Compound	System	Theory	Remark	Shift of the valence band edge on doping (aligned at the host's cores) [eV]	Spectral weight kept by the valence band edge [%]	Share of the valence band edge on Sb [%]	Shift of the conduction band edge on doping (aligned at the host's cores) [eV]	Spectral weight kept by the conduction band edge [%]	Share of the conduction band edge on Sb [%]
Ge (Fd-3m) substitutionally doped with 1.4×10²¹ cm⁻³ Sb (3.12 at.%)	periodic array of neutral dopants, at the undoped r2SCAN lattice, no spin-orbit coupling, conduction band edge taken at L	LAK on r2SCAN geometries	not checked against measurements	-0.092	99	4.5	-0.095	99	4.5